Calculated properties

Task: estimate the r²SCAN result for O_N at the Σ5 (310)[001] symmetrical tilt grain boundary in B1 TiN (solute at the N site with the most free volume, 1 atom per 0.57 nm²) (remark: not checked against measurements).
Answer: solute binding energy relative to a substitutional site in bulk TiN, negative if bound -0.62 eV